First-principles data

revPBE gives orthorhombic Sc3InN4 (Cmmm) (+1% [001] uniaxial strain) an electron effective mass of 0.32 m_e.
GGA-PBE gives triclinic Na2H4NiSe2O10 (P-1) ((100)-plane biaxial strain: +1%) (remark: doubtful: the differences between the cells may be largely numerical noise or rounding) an electron effective mass of 4.48 m_e.
r²SCAN gives double perovskite cesium sodium yttrium chloride (at 1.5 GPa) an electron effective mass of 1.26 m_e.
GGA-PBEsol gives YGaAl2N4 (C2/m) an electron effective mass of 0.44 m_e.
r²SCAN gives orthorhombic CdZnGe4O10 (Amm2) ((001)-plane biaxial strain: -0.8%) an electron effective mass of 0.24 m_e.
GGA-PBE gives cubic Sr2TiSnO6 (Fm-3m) (remark: doubtful) an electron effective mass of 3.25 m_e.
GGA-PBE predicts that NaLaZr2O6 (P4/mmm) (at 16 GPa) (remark: doubtful) has an electron effective mass of 0.59 m_e.
r²SCAN gives rhombohedral Al4Ga3As7 (R3m) (under +0.75% shear between [1-100] and [0001]) an electron effective mass of 0.09 m_e.
AM05 gives tetragonal Cs2PbGeI6 (P4/mmm) an electron effective mass of 0.17 m_e.
rev-vdW-DF2 gives monoclinic Sn2Ge2SSe3 (Pm) ((001)-plane biaxial strain: +1.6%) (remark: doubtful: the k-points may have missed a band edge, or a crossing of bands) an electron effective mass of 0.26 m_e.
GGA-PBE gives trigonal ScGe2SbTe5 (P3m1) ((0001)-plane biaxial strain: +1%) an electron effective mass of 0.27 m_e.
PBE+D3 predicts that trigonal SnGeSi2O8 (P3) ((0001)-plane biaxial strain: +1.6%) has an electron effective mass of 0.64 m_e.